Computed values

excess fluorine atom in a-Ru37Ta37N26, one cell, deepest site, neighbors: Ta (2.16 Å), Ta (2.19 Å), Ta (2.59 Å), ZPE excluded by RPBE on rescaled r2SCAN geometries (remark: not checked against measurements; a most stable site has a host atom moved to another place, and a lower one may have been missed; a learned potential made the glass) => solution energy E_s per dissolved atom at the energetically preferred site, from F2 gas -2.57 eV
amorphous In-Ga-O with In:Ga = 1:5, O atom (neighbours Ga at 1.79 Å (which has 4 O), Ga at 1.82 Å (4 O); 3.7 Å from the defect) at an O vacancy (charge +2; the missing O was bonded to 4 Ga; nearest metals Ga at 2.2 Å, Ga at 2.2 Å, Ga at 2.5 Å, Ga at 2.7 Å and Ga at 3.5 Å), broadening width 1 eV, energies corrected to reproduce the experimental peak in ZnO by r2SCAN with a full core hole (remark: not checked against measurements; a learned potential made the glass) => peak absorption cross section at the oxygen K edge (1st peak out of 4) 1.05 Mb, σ_peak (O K-edge, 2nd of 4 peaks) 0.92 Mb, O K-edge XANES peak cross-section (peak 3 of 4) 0.35 Mb, O K-edge XAS intensity at the top of peak 4 of 4 (as a cross section) 0.37 Mb
bare Rh(111), reaction NMe2* → NMe* + CH3* (ligand's decomposition on a metal; following HNMe2 → NMe2* + H), 0.99 nm² cell by r2SCAN+rVV10 (remark: not checked against measurements; r2SCAN+rVV10's magnetism here may be an artefact) => activation energy barrier (E_a) 1.60 eV, ΔE‡_rev 1.76 eV
A-type La2O3, Hf–O defect pair (Hf_{La}–O_{i}), charge +1, at a 6-fold site of O, C1 symmetry, further mode above the host's phonon bands: the only one, largest on an O with 1 Hf, 3 La and 5 O as neighbours by r2SCAN => harmonic frequency 630 cm^-1
amorphous In-Zn oxide (In:Zn = 5:1), O atom (bonded to 4 In; 2.88 Å from the defect) at an O vacancy holding two H (charge 0; as two H on metals; the missing O was bonded to 3 In; nearest metals In at 2.0 Å, In at 2.1 Å, In at 2.2 Å, In at 3.3 Å and Zn at 3.3 Å) by r2SCAN (remark: not checked against measurements; a learned potential made the glass; with the core hole its sign may differ) => initial-state contribution to the O 1s binding energy shift from the average over O atoms in the defect-free film 0.08 eV, initial-state O 1s core-level shift (CLS) from the same atom's binding energy in the pristine structure -0.11 eV
N solutes at the symmetric Σ3 (111)[1-10] tilt boundary in bcc W, interstitial, 1.44 solute atoms/nm² by r2SCAN + Landauer transport (remark: this method missed its lab check on pure metals' clean boundaries; may not be converged) => RA_doped − RA_clean -0.13 fΩ m², resistance-area product 1.34 fΩ m², mean electron reflection probability 53.1 %, Landauer conductance divided by cross-sectional area 0.3971 ×10¹⁵ S/m²
amorphous InGaZnO4 with 6.9 OH per nm², band of the Ga-O stretch of OH bonded to Ga (one mode per cell) at the reacting site before the step O-H* + SiH3(NiPr2) → O-SiH3* + HNiPr2, 1.2 nm² cell by r2SCAN+rVV10 (remark: one small patch, and a learned potential made the glass) => average bond length for the stretching mode 1.789 Å, Cartesian force constant of the bonded pair projected onto the bond axis 19.9 eV/Å²
a free-standing (210) film of 4 cation layers cut from brookite (Pbca) TiO2, indexed on a 9.2 × 5.4 × 5.1 Å cell, with 4 H2O taken up on each face per 73 Å² cell by r2SCAN+rVV10 (remark: not checked against measurements) => surface stress component parallel to the 5.12 Å lattice vector (positive = tensile) 0.70 N/m, surface stress ⊥ 5.12 Å cell edge (+ tensile, − compressive) 0.74 N/m, absolute shear surface stress along the 5.12 Å lattice vector 0.04 N/m
amorphous Hf2Si2O5N2, reaction Si-N + HBr → Si-Br + H-N of one molecule with one Si-N bond, at one 1.69 Å bond picked for a low transition state, with the attacked Si bonded to 3 O and 1 N, and the leaving N to 1 Si and 3 Hf at angles of 95°, 97° and 138° to the bond, in the product by r2SCAN+rVV10 (remark: a learned potential made the glass; the molecule splits at another bond first; the attacked bond doesn't fully break) => distance between the attacked Si and the leaving N 1.76 Å, internuclear distance r between the attacked silicon and the bromine of the attacking molecule 2.37 Å, Br(molecule)–H(transferred) distance 3.23 Å, distance between the leaving-group nitrogen and the transferring hydrogen 1.04 Å
uncoated GaN(10-10) substrate, ordered monolayer of the alcohol C18H38O (R-OH → RO* + H*, R = octadecyl, H* on a surface anion), 4.06 molecules/nm², 2 per cell by rev-vdW-DF2 (remark: this kind of calculation missed its lab check; such changes were mostly too negative) => change in work function after coating, taken as the vacuum-level step with band bending neglected -0.36 eV
solid C16H36N2O2Sb2 (SMILES CC(C)(C)[O][Sb]12=[Sb]([O]C(C)(C)C)([N]1C(C)(C)C)[N]2C(C)(C)C), molecular crystal, space group P21/c, 2 formula units per primitive cell by rev-vdW-DF2 (remark: this method missed its lab check on differences between like compounds; probably too high, as the crystal has no thermal expansion or disorder) => S_gas − S_solid at 298 K and 1 bar 242 J/(mol K)
fluorinated wurtzite ZnO(10-10), with 11.9 F per nm², N atom (bonded to 2 C, and to Zn of the surface) of intact adsorbed pyridine, coverage 0.75 per nm² by PBEsol ΔSCF on r2SCAN+rVV10 geometries (remark: not checked against measurements; the surface is metastable, as it has a lower form; a bond of the surface opens) => N 1s BE shift from N bonded to 2 C in gaseous pyridine 1.82 eV
OsAl (space group Pm-3m), free-standing 0.8 nm diameter [110] nanowire, 16 atoms per repeat, as Al8Os8 by RPBE on rescaled r2SCAN geometries (remark: not checked against measurements; partly reconstructed from the ideal cut) => energy ΔE above the bulk crystalline phase (T = 0 K) 1.029 eV/atom, excess energy normalized by the nominal surface area at 0 K 2.41 J/m^2
H interstitial near the Ge(001) interface with Al2O3, 0.0 Å into the amorphous Al2O3 from interface 2, the lower (001) face of Ge against Al2O3, bonded to 1 O at charge +1, bonded to 1 Ge at charge -1, Fermi level at the VBM of Ge, against H2 molecules by HSE06 (remark: one site in one model; not checked against measurements) => formation energy (q = +1) -0.71 eV
rhombohedral Sb2Te3 (space group R-3m, no. 166), substitutional Er impurity at the Sb site (Er_{Sb}) by DD-RSH-CAM (remark: this method missed its lab check) => stable dopant charge state q (the only one) 0.00 e
otherwise H-covered Si(001)-2×1, reaction Ga(CH3)2* + H* → GaCH3* + CH4(g) (elimination from an adsorbed fragment; the group's CH3 leaves with the other site's H, and its Ga atom bonds to that site) at the two atoms of one dimer (Si-Ga(CH3)2 and Si-H), 2.36 nm² cell by transition-state theory on rev-vdW-DF2//r2SCAN+rVV10 (remark: not checked against measurements) => log₁₀ k at 400 °C (barrier crossing, k in s⁻¹) -0.8, log₁₀ k at 600 °C (barrier crossing, k in s⁻¹) 2.3, log₁₀ k at 800 °C (barrier crossing, k in s⁻¹) 4.2, log₁₀ k at 1000 °C (barrier crossing, k in s⁻¹) 5.6
MoOBr* ⟶ MoBr* + O* on a 8.9 nm⁻² O-precovered, Si-terminated Mo3Si(110) surface, cell cross-section 1.35 nm^2 by r2SCAN+rVV10//rev-vdW-DF2 (remark: the same calculation in rev-vdW-DF2 missed its lab check on clean surfaces' barriers; the surface itself rearranges; the layer rearranges into a lower form than its reference; the layer has a lower arrangement that the search missed; the layer rearranges into a higher form than its reference, and a lower one may exist) => E_a of the reverse step, with the products adsorbed apart as the reference 0.62 eV
pristine Mo(110), surface Mo atom (bonded to 10 Mo, and to 2 C of the adsorbate; level with the adsorbate-free surface's top heavy atom) beside intact adsorbed CoCp2, 0.89 nm⁻² coverage by r2SCAN ΔSCF on r2SCAN+rVV10 geometries (remark: its lab check passed, but had no case like this; partly dissociated, with a bond stretched by over 18%) => BE(Mo 3d5/2) relative to the Fermi edge with single-line experimental calibration 227.77 eV, Mo 3d5/2 core-level shift with respect to the substrate line -0.12 eV, Mo 3d5/2 initial-state shift vs. the substrate line -0.02 eV, final-state (screening) contribution to the Mo 3d5/2 binding energy shift from the substrate line -0.10 eV
α-cristobalite SiO2(101) with 4.9 single silanols per nm², band of the bend of OH bonded to Si (one mode per cell) at the reacting site after the step La-O-H* + Hf(NMe2)4 → La-O-Hf(NMe2)3* + HNMe2 (earlier: LaCp3 binds at O-H and loses Cp as CpH, then H2O replaces the grafted group's Cp with OH, releasing CpH (twice)), 1.6 nm² cell by r2SCAN+rVV10 (remark: not checked against measurements; other bonds also changed, which the equation doesn't show; the product may have lower forms) => out-of-plane IR intensity per cell 0.2 km/mol
zircon (O4SiZr), P–P defect pair (P_{Si}–P_{Si}), charge +1, spin 1/2, about Cs symmetry, nucleus: P with 4 O at 1.53 to 1.55 Å, part of the defect, 3.02 Å from the atom with the most spin by DD-PBE0 on HSE06 geometries (remark: this charge is never the stable one; the isotropic part lacks core polarization) => A_iso(³¹P) 0.43 MHz, anisotropic part of the ³¹P hyperfine tensor, (A∥ − a_iso)/2 0.85 MHz
AsGa (space group F-43m, no. 216), Se substituting for As at the Ga core of a 30° Shockley partial, Burgers vector 1/6⟨112⟩, line along ⟨110⟩, glide plane (111), core structure: glide set, with its core atoms paired along the line, one defect per 16.0 Å of line by r2SCAN (remark: this method missed its lab check in Si; includes the potential of a charged line, which depends on the cell) => defect–dislocation binding energy at E_F = E_V + 0.18 eV, positive for attraction 0.35 eV, defect–dislocation binding energy at E_F = E_V + 0.88 eV, positive for attraction 0.35 eV
Ni(cyclo[CCHCHCHCH]) adsorbed on Al-terminated Ni2Al3(10-11) by optB88-vdW//rev-vdW-DF2 (remark: the same calculation in rev-vdW-DF2 missed its lab check) => E_form (ref. Ni(s), CH4(g), H2(g)) 4.18 eV
a (111) superlattice of perovskite SrZrO3 and BaZrO3, 1 and 1 cation planes in turn, stress-free, space group Pmn21, pseudocubic axes a ≤ b ≤ c by PBEsol (remark: the same calculation in r2SCAN+rVV10 missed its lab check; the cell is polar, so this may be a frozen ferroelectric's response) => polar soft-mode frequency ω_SM along a 110 cm^-1, wavenumber of the soft transverse optical phonon polarised along b 117 cm^-1, frequency of the c-polarised soft phonon 117 cm^-1, proportion of the ionic dielectric response along a arising from the soft phonon 0.19, Δε_soft/ε_ion along b 0.11, c-axis soft-mode contribution normalized to the c-axis ionic dielectric constant 0.11
amorphous In-Ga-Zn oxide (In:Ga:Zn = 10:1:1), H atom (neighbours In at 1.83 Å (which has 5 O), In at 2.08 Å (5 O); nearest O at 2.53 and 2.79 Å) at an O vacancy holding two H (charge 0; as two H on metals; the missing O was bonded to 2 Ga and 1 Zn; nearest metals Ga at 1.6 Å, Ga at 2.1 Å, Zn at 2.1 Å, Ga at 3.2 Å and In at 3.5 Å) by r2SCAN (remark: such values missed their lab check, which had only other elements; a learned potential made the glass; includes a lasting rearrangement of the glass) => nuclear quadrupole coupling constant C_Q of ²H 0.062 MHz, asymmetry parameter η of the electric field gradient tensor 0.09
P63mc phase of GaN incorporating 1.2×10²¹ Sn atoms per cm³ in place of 2.78% of its N atoms, regularly spaced neutral dopants, constrained to the pristine r2SCAN cell, no SO coupling by LAK on r2SCAN geometries (remark: not checked against measurements) => computed center of gravity of the majority-spin in-gap impurity band relative to the valence-band maximum 1.36 eV, computed bottom of the majority-spin impurity band in the band gap, measured from the valence band maximum 0.93 eV, computed upper edge of the majority-spin impurity band in the gap, measured from the valence band maximum 1.75 eV, electron occupancy of the in-gap impurity band in the majority-spin channel 100 %, Sn contribution to the majority-spin impurity band in the band gap 35 %, weight on the first coordination shell of Sn of the majority-spin impurity band (IB) within the bandgap 23 %
Si vacancy near the interface of a SiO2 layer on 4H-SiC(1-100), 4H-SiC side of interface 1, depth 1.9 Å, site with 4 C neighbors by r2SCAN (remark: one site in one model; the defect moves or rebonds away from this site; a broken-symmetry spin state; the same calculation in HSE06 missed its lab check) => effective U for charge state -1 0.25 eV
fluorinated bixbyite Y2O3(111), with 3.1 bridging F per nm², F atom (in C5HF6O2; bonded to C, and to Y of the surface) of reacted hexafluoroacetylacetone (enol) (split into C5HF6O2 (on Y) and H (on O)), coverage 0.52 per nm² by r2SCAN+rVV10 (remark: other products may be lower) => bond length d(F-C) 1.38 Å, F(adsorbate)-Y(surface) bond distance 2.61 Å, Δz above the uppermost heavy atom of the adsorbate-free surface 1.1 Å
surface reaction OC(O)CHC(O)O_ads → OC(O)CC(O)O_ads + H_ads on single-crystal Pt(111) by RPBE//rev-vdW-DF2 => barrier height from the adsorbed reactant to the transition state 0.66 eV
CTa (space group Fm-3m, no. 225), freestanding nanowire (growth direction [110], diameter 0.79 nm), 14 atoms per unit cell, composition Ta7C7 by RPBE on rescaled r2SCAN geometries (remark: not checked against measurements) => energy ΔE above the bulk crystalline phase (T = 0 K) 1.054 eV/atom, excess energy normalized by the nominal surface area at 0 K 2.97 J/m^2
the aqueous cleavage of the Si-Si bond of SiF3-Si(SiH3)2GeH3 (a cluster model of SiGe) by OH⁻, 3 further explicit waters, etchant at 1 mol/L, an alternative to the lowest path found, associative path by LC-ωPBE-D3(BJ)/SMD//B3LYP-D4 (remark: this method missed its lab check; rough, as a constrained structure stands in for a saddle) => Δ‡G at 25 °C (greatest increase from the reactants or any preceding local minimum) 60.0 kJ/mol
Ru substituting for Ni at the coincidence interface of NiAl(110) with Ru(0001), A = 0.93 nm² per solute, coincidence lattice of 8:15 surface meshes, azimuthal rotation 30°, Ru strained by -0.2% and -2.2% by r2SCAN (remark: not checked against measurements; an idealized interface, with no sites tried inside the Ru) => segregation energy at the most stable site, relative to a substitutional site in bulk NiAl (negative = favorable segregation) -0.12 eV
first transition state in the aqueous cleavage of the Si-H bond of Si(SiH3)3-H (a cluster model of silicon) by OH⁻, 1 further explicit water, etchant at 1 mol/L, associative path; at this point: Si-O forms by ωB97M-V/SMD//B3LYP-D4 => Si–H(leaving group) Wiberg bond index 0.82, IAO atomic charge at the Si centre 0.14 e, IAO atomic charge on the departing H atom -0.24 e, forming-bond Si–O Wiberg index 0.18